Calculated properties

Q: What does HSE06 on r²SCAN geometries give for an O atom (bonded to 3 In; to 3 In and 1 Zn without the defect; 3.31 Å from the defect) at interstitial H (charge -1; as H on metal; nearest metals Zn at 1.6 Å, In at 2.1 Å, In at 2.6 Å, In at 3.0 Å and In at 3.4 Å) in amorphous indium gallium zinc oxide with an atomic ratio of In:Ga:Zn = 2:1:2 (remark: such values missed their lab check; a learned potential made the glass; usually not the lowest form at this charge)?
A: The ¹⁷O quadrupolar coupling constant C_Q is 5.37 MHz.